{"formula": "cubic boron monoarsenide", "case": "+1.2% biaxial strain in the (111) plane", "xc": "r2SCAN", "direction-averaged hole mass m_h (harmonic mean) [m₀]": 0.219, "strain energy [meV atom⁻¹]": 4.470, "mean in-plane stress (negative in compression) [GPa]": 4.327}
{"formula": "3C-carborundum", "case": "at 20 GPa", "xc": "PBE", "direction-averaged hole mass m_h (harmonic mean) [m₀]": 0.511, "experiment": "SiC (3C, F-43m) at ambient pressure: hole mass 0.45 m_e"}
{"formula": "w-boron nitride", "sg": "P63mc", "xc": "PBE", "direction-averaged hole mass m_h (harmonic mean) [m₀]": 0.693}
{"formula": "Mg2O3Zn", "sg": "I4/mmm", "case": "+2.25% biaxial strain in the (001) plane, other dimensions held", "xc": "PBEsol", "direction-averaged hole mass m_h (harmonic mean) [m₀]": 0.882, "strain energy [meV atom⁻¹]": 9.718, "mean in-plane stress (negative in compression) [GPa]": 7.559}